{"compound": "reduced-density amorphous InGaZnO4 (ρ = 5.24 g cm⁻³)", "system": "O atom (bonded to 2 Ga and 1 Zn; 3.32 Å from the defect) at interstitial H (charge -1; as H on metal; nearest metals Zn at 1.8 Å, In at 1.9 Å, In at 2.8 Å, Ga at 2.8 Å and In at 3.1 Å)", "method": "LAK on r²SCAN geometries", "remark": "such values missed their lab check; a learned potential made the glass; usually not the lowest form at this charge", "nuclear quadrupole coupling constant C_Q of ¹⁷O [MHz]": 4.72}
{"compound": "amorphous In-Ga-Zn oxide (In:Ga:Zn = 2:1:1)", "system": "O atom (bonded to 1 In, 1 Ga and 1 Zn; 3.60 Å from the defect) at interstitial H (charge -1; as a hydroxyl; nearest metals In at 2.4 Å, In at 2.6 Å, Zn at 2.6 Å, In at 2.6 Å and In at 3.3 Å)", "method": "r²SCAN", "remark": "such values missed their lab check; a learned potential made the glass; it may ionize in a larger cell; metals trap two of the electrons, and in HSE06 such forms are almost never as stable as charge +1", "nuclear quadrupole coupling constant C_Q of ¹⁷O [MHz]": 5.71, "EFG asymmetry parameter η": 0.62}
{"compound": "a-In–Ga–Zn–O with cation ratio In:Ga:Zn = 5:1:3", "system": "O atom (bonded to 4 In; 3.14 Å from the defect) at an O vacancy (charge 0; the missing O was bonded to 3 In and 1 Zn; nearest metals In at 1.7 Å, In at 1.9 Å, Zn at 2.2 Å, In at 2.7 Å and In at 3.5 Å)", "method": "LAK on r²SCAN geometries", "remark": "such values missed their lab check; a learned potential made the glass", "nuclear quadrupole coupling constant C_Q of ¹⁷O [MHz]": 1.20}
{"compound": "a-In–Ga–Zn–O with cation ratio In:Ga:Zn = 4:2:3", "system": "O atom (bonded to 2 In and 2 Zn; 3.91 Å from the defect) at interstitial H (charge -1; as H on metal; nearest metals In at 1.9 Å, In at 1.9 Å, Ga at 2.8 Å, Ga at 2.9 Å and In at 3.2 Å)", "method": "r²SCAN", "remark": "such values missed their lab check; a learned potential made the glass; usually not the lowest form at this charge", "nuclear quadrupole coupling constant C_Q of ¹⁷O [MHz]": -1.01, "EFG asymmetry parameter η": 0.81}
{"compound": "a-In–Ga–Zn–O with cation ratio In:Ga:Zn = 4:1:1", "system": "O atom (bonded to 4 In; 3.18 Å from the defect) at an O vacancy holding two H (charge +2; as one H on metal and a hydroxyl; the missing O was bonded to 4 In; nearest metals In at 2.1 Å, In at 2.2 Å, In at 2.3 Å, In at 2.7 Å and In at 3.6 Å)", "method": "r²SCAN", "remark": "such values missed their lab check; a learned potential made the glass; includes a lasting rearrangement of the glass", "nuclear quadrupole coupling constant C_Q of ¹⁷O [MHz]": -2.47, "EFG asymmetry parameter η": 0.79}
{"compound": "amorphous In-Ga-O with In:Ga = 3:1", "system": "O atom (bonded to 2 In and 1 Ga at 1.80 to 2.15 Å), no defects, quench #3", "method": "r²SCAN with semicore states", "remark": "such values missed their lab check; a learned potential made the glass", "nuclear quadrupole coupling constant C_Q of ¹⁷O [MHz]": 5.52}
{"compound": "a-In–Ga–Zn–O with cation ratio In:Ga:Zn = 1:1:4", "system": "O atom (bonded to 1 Ga and 2 Zn; 3.97 Å from the defect) at an O vacancy holding one H (charge +1; as H on metal; the missing O was bonded to 1 In and 3 Zn; nearest metals Zn at 1.7 Å, Zn at 1.9 Å, In at 2.2 Å, Zn at 2.5 Å and Ga at 3.6 Å)", "method": "LAK on r²SCAN geometries", "remark": "such values missed their lab check; a learned potential made the glass", "nuclear quadrupole coupling constant C_Q of ¹⁷O [MHz]": 4.93}
{"compound": "a-In–Ga–Zn–O with cation ratio In:Ga:Zn = 5:1:6", "system": "O atom (bonded to 2 In and 2 Zn; 3.08 Å from the defect) at interstitial H (charge +1; as a hydroxyl; nearest metals Zn at 2.4 Å, Zn at 2.6 Å, In at 2.7 Å, In at 2.9 Å and Zn at 3.0 Å)", "method": "r²SCAN", "remark": "such values missed their lab check; a learned potential made the glass", "nuclear quadrupole coupling constant C_Q of ¹⁷O [MHz]": -0.25, "EFG asymmetry parameter η": 0.40}
{"compound": "a-In–Ga–Zn–O with cation ratio In:Ga:Zn = 2:1:2", "system": "O atom (bonded to 2 In and 1 Ga; 2.72 Å from the defect) at interstitial H (charge -1; as H on metal; nearest metals In at 1.9 Å, In at 2.0 Å, Zn at 3.1 Å, Zn at 3.2 Å and In at 3.3 Å)", "method": "HSE06 on r²SCAN geometries", "remark": "such values missed their lab check; a learned potential made the glass; the structure isn't a minimum in HSE06; usually not the lowest form at this charge", "nuclear quadrupole coupling constant C_Q of ¹⁷O [MHz]": 6.04}
{"compound": "a-In–Ga–Zn–O with cation ratio In:Ga:Zn = 2:2:1", "system": "O atom (bonded to 3 In and 1 Ga; to 2 In and 1 Ga without the defect; 2.68 Å from the defect) at interstitial H (charge -1; as H on metal; nearest metals Ga at 1.6 Å, In at 2.7 Å, Zn at 2.8 Å, In at 3.1 Å and Ga at 3.5 Å)", "method": "LAK on r²SCAN geometries", "remark": "such values missed their lab check; a learned potential made the glass; usually not the lowest form at this charge; includes a lasting rearrangement of the glass", "nuclear quadrupole coupling constant C_Q of ¹⁷O [MHz]": 2.53}
{"compound": "amorphous In-Ga-O with In:Ga = 1:1", "system": "O atom (bonded to 3 In and 1 Ga at 1.87 to 2.26 Å), no defects, quench #3", "method": "r²SCAN with semicore states", "remark": "such values missed their lab check; a learned potential made the glass", "nuclear quadrupole coupling constant C_Q of ¹⁷O [MHz]": -2.27}
{"compound": "amorphous In-Ga-Zn oxide (In:Ga:Zn = 3:1:2)", "system": "O atom (bonded to 2 In and 2 Zn at 1.98 to 2.26 Å), defect-free, quenched sample 6", "method": "r²SCAN with semicore states", "remark": "such values missed their lab check; a learned potential made the glass", "nuclear quadrupole coupling constant C_Q of ¹⁷O [MHz]": -1.79}